Calculated properties

V_N–H pair near the Si₃N₄/GaN heterointerface on the polar faces, a-Si₃N₄/GaN(0001) Ga-face, interface 1, 1.2 Å into the a-Si₃N₄
functional: r2SCAN
remark: one site in one model; the passivant doesn't stay bonded at the defect; not checked against measurements
ΔE_rxn for passivation at EF = (EC + EV)/2 of GaN (molecular H₂ reservoir, negative = exothermic): -0.37 eV